Computed values

Calculations on interstitial O near the interface of amorphous Al2O3 on amorphous In3GaZn2O8 (2.4 Å into the amorphous In3GaZn2O8 from interface 1, bonded to 2 Ga + 1 O at charge +2, bonded to 2 Ga + 1 Zn at charge -2, Fermi level at the VBM of amorphous In3GaZn2O8, against O2 molecules) with r2SCAN meta-GGA (remark: one site in one model; not converged with the cell's size; not checked against measurements) yield a ΔHf (q = +2) of 1.33 eV.

Calculations on interstitial H near the interface of SiO2 on the polar faces of Al0.25Ga0.75N (1.5 Å into the amorphous SiO2 from interface 1, the metal face, (0001), of Al0.25Ga0.75N against SiO2, bonded to 1 O at charge +1, bonded to 1 Ga at charge -1, Fermi level at the VBM of Al0.25Ga0.75N, against H2 molecules) with r2SCAN meta-GGA (remark: one site in one model; the H stays a proton, with its electrons on the stack's own atoms; not checked against measurements) yield a ΔHf (q = 0) of 0.98 eV.

With r2SCAN meta-GGA, we obtain for interstitial O₂ in a-InGaZnO with In:Ga:Zn = 2:1:3 (at a site beside a void where it rests at charge 0 as a triplet O2 molecule, with O bonded to Zn at 2.36 Å, Zn at 2.43 Å, and O bonded to Zn at 2.20 Å, Fermi level at the conduction band minimum, against O2 gas) (remark: a learned potential made the glass; not checked against measurements, and a related check on crystals missed; without dispersion; one site in one model; includes a lasting rearrangement of the glass) a charged-state formation energy (q = -2) of 0.34 eV.

With r2SCAN+rVV10//rev-vdW-DF2, we obtain for Al(CH₃)₂ adsorbate on Al/Sc-terminated Al₃Sc(111) with a preadsorbed Me-amd density of 2.5 nm⁻² (2.03 nm² cell, Me-amd: N,N'-dimethylacetamidinate) (remark: the same calculation in rev-vdW-DF2 missed its lab check on clean surfaces) a formation energy E_f with respect to solid aluminum and gaseous CH₄ and H₂ of 0.19 eV.

Calculations on H_i near the a-ZrO₂/a-Al₂O₃ interface (d = 0.3 Å from interface 2 into a-Al₂O₃, bonding: 1 O (q = +1), 2 Zr (q = -1), EF = VBM of a-ZrO₂, reference: molecular H₂) with HSE06 hybrid DFT (remark: one site in one model; the H stays a proton, with its electrons on the stack's own atoms; not checked against measurements) yield a ΔHf (q = 0) of 1.75 eV.

With RPBE//rev-vdW-DF2, we obtain for atomic oxygen adsorbed on the Si-terminated (111) surface of CoSi₂ with 9.9 preadsorbed nitrogen atoms per nm² (simulation cell of 1.12 nm² in the surface plane) (remark: the same calculation in rev-vdW-DF2 missed its lab check on clean surfaces; the surface itself rearranges; an adsorbed state may be short-lived; may include a further rebuilding of the surface) a reaction energy of formation from gaseous H₂O and gaseous H₂ of -0.97 eV and a ΔE_ads relative to the clean surface (positive = weaker adsorption) of -1.16 eV.

Calculations on BH₂(ads) on Rh(211) with an initial acetylacetonate coverage of 1.7 per nm² (1.78 nm² cell, acac: acetylacetonate) with rev-vdW-DF2 (remark: this method missed its lab check on clean surfaces; an adsorbed state may be short-lived) yield a reaction energy of formation from gaseous BH₃ and gaseous H₂ of -2.54 eV.

Calculations on O interstitial near the o-Hf₀.₅Zr₀.₅O₂(100)/a-SiO₂ interface (0.4 Å into the orthorhombic Hf0.5Zr0.5O2 from interface 2, bonded to 1 Hf + 1 Si + 1 Zr at charge +2, bonded to 1 Hf + 1 Si + 1 Zr at charge -2, Fermi level at the VBM of orthorhombic Hf0.5Zr0.5O2, against O2 molecules) with r2SCAN meta-GGA (remark: one site in one model; the defect moves or rebonds away from this site; not checked against measurements) yield a ΔHf (q = +1) of -0.31 eV, a ΔHf (q = 0) of 0.39 eV, a ΔHf (q = -1) of 2.76 eV and a ΔHf (q = -2) of 3.64 eV.

With rev-vdW-DF2, we obtain for the SiHCl₂ adsorbate on a tetragonal MoSi₂(112) slab with Si termination and a pre-existing I adlayer of 5.6 atoms nm⁻² (simulation cell of 1.24 nm² in the surface plane) (remark: this method missed its lab check on clean surfaces; the surface itself rearranges; the layer rearranges into a higher form than its reference, and a lower one may exist; the search may have missed a lower arrangement of the layer) an E_form (ref. HCl(g), SiH₄(g), H₂(g)) of -1.55 eV.

With HSE06 hybrid DFT, we obtain for near-interface oxygen vacancy in a-La₂O₃/a-HfO₂ (layer: amorphous La₂O₃, distance from interface 2: 0.4 Å, bonded atoms: 1 Hf + 3 La, Fermi level: VBM of a-La₂O₃, reference: O₂ molecules) (remark: one site in one model; not checked against measurements) a ΔHf (q = +1) of 2.58 eV and a ΔHf (q = 0) of 6.39 eV.

Calculations on Ga-on-Al substitution close to the Al₂O₃/GaN(0001) heterointerface (4.8 Å into the amorphous Al2O3 from interface 1, the Ga face, (0001), of GaN against Al2O3, at a site bonded to 4 O, Fermi level at the VBM of GaN, against α-Ga and fcc Al) with r2SCAN meta-GGA (remark: one site in one model; not checked against measurements) yield a ΔHf (q = 0) of 2.82 eV, a ΔHf (q = -1) of 6.05 eV and a ΔHf (q = -2) of 8.56 eV.

Calculations on an As vacancy near the interface of Al2O3 on Ga-terminated GaAs(001) (7.6 Å into the GaAs from interface 1, the upper cation-terminated (001) face of GaAs against Al2O3, at a site bonded to 4 Ga, Fermi level at the VBM of GaAs, against grey As) with HISS (remark: one site in one model; the defect moves or rebonds away from this site; not converged with the cell's size; not checked against measurements) yield a ΔHf (q = -2) of 6.59 eV and a ΔHf (q = -3) of 7.26 eV.